Calculated properties

Crystal, System, Method, Remark, Result
Al_3 adsorbed on F-covered α-cristobalite SiO₂(101) (4.9 F/nm²), "lowest-energy structure found, unreacted with the surface", r2SCAN+rVV10, this method missed its lab check; rests on an intact structure that is metastable against reacting with the surface, Eb/n relative to isolated adatoms (positive = attractive) 1.27 eV; E_detach (one atom to an isolated adatom) 2.36 eV; formation energy per metal atom (reference: bulk metal) 2.23 eV; Eb = (E_slab + n E_atom − E_cluster/slab)/n 1.51 eV
InGaZnO₄ with an amorphous structure, "O atom (neighbours Zn at 1.93 Å (which has 4 O), Zn at 2.04 Å (4 O), Zn at 2.09 Å (5 O), In at 2.13 Å (5 O); 2.58 Å from the defect) at an O vacancy holding one H (charge +1; as H on metal; the missing O was bonded to 2 In, 1 Ga and 1 Zn; nearest metals Ga at 2.0 Å, In at 2.3 Å, Zn at 2.3 Å, In at 2.4 Å and Zn at 3.3 Å)", r²SCAN, "such values missed their lab check; a learned potential made the glass; the sign means little, as η is near 1", ¹⁷O QCC (C_Q) -1.76 MHz; electric field gradient asymmetry parameter 0.93